Simulation summary

Compound, Symmetry, System, Functional, Remark, Highest Γ-point phonon frequency [cm⁻¹]
Sn3S2BrCl, Cm, on the lattice of Pb3S2BrCl, HSE06, without LO-TO splitting, 265
A15 V₃As, No. 223, -, r²SCAN, without LO-TO splitting, 294
LiIn₄F₅, No. 87, -, SevenNet-0+D3(BJ) (machine-learned potential), without LO-TO splitting, 395
YAgAu₂, No. 123, -, HSE06, without LO-TO splitting, 145
Sr₂MgZn, No. 123, +3.38% shear strain between [100] and [001], PBEsol+SOC, without LO-TO splitting, 172
TiCr₅, No. 12, -0.8% biaxial strain in the (010) plane, MACE-MPA-0 (machine-learned potential), without LO-TO splitting, 295
Ir₃Rh, No. 221, -, HSE12s, without LO-TO splitting, 224
Ga₂AlB₂N₅, No. 44, at 4 GPa, rVV10, without LO-TO splitting, 982